DFT results

DFT-LDA predicts that zinc blende Zn0.67Mg0.33O doped with Hf on 4.17% of cation sites, charge-compensated by cation vacancies on 4.17% of cation sites (0 GPa, Zn28Mg16Hf2O48 quasirandom supercell, single configuration) (remark: not checked against measurements) has an energy relative to the wurtzite phase of 32.9 meV per formula unit.
HSE06 on r2SCAN+rVV10 geometries gives rock salt Al0.67Sc0.33N with P on 4.17% of the anion sites (0 GPa, Al32Sc16P2N46 quasirandom supercell, single configuration) (remark: the same calculation in r2SCAN+rVV10 missed its lab check) an energy relative to the wurtzite phase of 187.9 meV per formula unit.
r2SCAN meta-GGA predicts that GaN in the NaCl (B1) structure containing 12.5% beryllium and 12.5% titanium on the metal sites (0 GPa, Ga36Be6Ti6N48 quasirandom supercell, single configuration) (remark: the same calculation in r2SCAN+rVV10 missed its lab check) has an energy relative to the wurtzite phase of 716.4 meV per formula unit.
HSE06 on r2SCAN+rVV10 geometries gives layered hexagonal (held flat) AlN with In on 12.5% of the cation sites and Gd on 12.5% of the cation sites (stress-free, one quasi-random Al36In6Gd6N48 cell) (remark: not checked against measurements) an energy relative to the wurtzite phase of 272.4 meV per formula unit.
GGA-PBEsol predicts that Li+Al co-substituted ZnO in the zinc blende structure (cation site fractions: Li 8.33%, Al 8.33%) (0 GPa, Zn40Li4Al4O48 quasirandom supercell, single configuration) (remark: not checked against measurements) has an energy relative to the wurtzite phase of -4.2 meV per formula unit.
GGA-PBEsol predicts that layered hexagonal (held flat) AlN with Mg on 12.5% of the cation sites and Zr on 12.5% of the cation sites, with the dopants filling whole columns along c (no external stress, supercell composition Al36Mg6Zr6N48) (remark: not checked against measurements) has an energy relative to the wurtzite phase of 119.9 meV per formula unit.
r2SCAN+rVV10 gives vacancy-compensated Ce-doped Zn0.67Mg0.33O in the layered hexagonal phase, kept flat, with 4.17% Ce and 4.17% vacancies per cation site (0 GPa, Zn28Mg16Ce2O48 quasirandom supercell, single configuration) (remark: not checked against measurements) an energy relative to the wurtzite phase of 27.2 meV per formula unit.
HSE06 on r2SCAN+rVV10 geometries gives (Be, Zr) co-doped layered hexagonal AlN with 8.33% Be and 8.33% Zr on the cation sites, layers held flat (0 GPa, Al40Be4Zr4N48 quasirandom supercell, single configuration) (remark: not checked against measurements) an energy relative to the wurtzite phase of 173.8 meV per formula unit.